DFT results

[r²SCAN+rVV10] hydroxylated β-Ga2O3(010) (5.8 terminal + 5.8 bridging OH per nm²) with adsorbed SiH2Cl2, undissociated, 0.73 molecules/nm² (remark: at best metastable, as a reacted form is lower in r2SCAN+rVV10; a bond of the surface opens): shortest bond from adsorbate Cl to surface Ga = 2.44 Å, shortest bond from adsorbate Si to surface O = 1.77 Å, shortest hydrogen bond (O-H···Cl, from the surface's H to the acceptor) = 2.13 Å, largest change in Si-Cl bond length on adsorption = 0.292 Å, largest change in Si-H bond length on adsorption = 0.100 Å